First-principles data

* Li3CeSb2 (P-3m1): r2SCAN+SOC net magnetization 0.16 μB per atom
* C8H32B6CrO2 (P2_1/c, #14), at 4.5 GPa: r2SCAN (remark: not the ground state; doubtful: the run may have ended in a false, metastable or unconverged electronic or spin state) net magnetization 0.04 μB per atom
* Ti5Co4Cu (P4/mmm, #123): r2SCAN net magnetization 0.26 μB per atom
* GdGaO3 (gadolinium orthogallate) (Pm-3m, #221): r2SCAN net magnetization 1.40 μB per atom
* VO (vanadium monoxide) (I-4m2, #119): PBEsol net magnetization 0.00 μB per atom
* Ba4NiTaO8 (Cmmm, #65): PBEsol net magnetization 0.07 μB per atom
* CoNi4Cu3 (P2/m, #10), +2% biaxial strain in the (001) plane: PBEsol net magnetization 0.42 μB per atom
* MoMn2Al5 (I4/mmm, #139), -3% uniaxial strain along [100]: PBEsol net magnetization 0.50 μB per atom
* MnFe2PdNi2 (P4mm, #99): PBEsol net magnetization 1.77 μB per atom
* SmScSi (I4/mmm), -1.2% biaxial strain in the (100) plane: PBEsol net magnetization 2.02 μB per atom
* CrTiNbN3 (P3m1), +2.25% biaxial strain in the (10-10) plane, other dimensions held: PBEsol net magnetization 0.40 μB per atom
* Fe3Ir2PdNi6 (Pmm2): TM net magnetization 1.15 μB per atom
* CsUCuSe3 (Cmcm, #63), +1.5% biaxial strain in the (100) plane: LDA net magnetization 0.33 μB per atom
* MnFe4Al3 (P4/mmm, #123): PBEsol+SOC (remark: doubtful: the run may have ended in a false, metastable or unconverged electronic or spin state) net magnetization 0.25 μB per atom
* Mn2MoS2Se4 (P3m1, #156): r2SCAN+rVV10 net magnetization 0.67 μB per atom
* Fe3CoPtNi7 (Pmmm, #47): r2SCAN net magnetization 1.39 μB per atom
* BaFe4O7 (P6_3/m, #176), +2.25% uniaxial strain along [1-100]: r2SCAN (remark: not the ground state) net magnetization 1.67 μB per atom
* CrRhF6 (P-31c, #163), on the lattice of CuRhF6: GAM net magnetization 0.38 μB per atom
* AuCo4NiSn2 (Amm2, #38): r2SCAN net magnetization 0.67 μB per atom
* VMnAl2 (P4/mmm): HSE06 net magnetization 0.92 μB per atom
* Ni7Cu2 (C2/m, #12), on the lattice of Pd7Cu2: HSE06 (remark: doubtful: the cell isn't fully relaxed) net magnetization 0.77 μB per atom
* CuAu-I-type PtMn: WC net magnetization 0.00 μB per atom
* Fe6Cu3PdNi2 (P4/mmm): HSE12s net magnetization 1.75 μB per atom
* Fe2CoB2 (Immm, #71): N12 net magnetization 0.72 μB per atom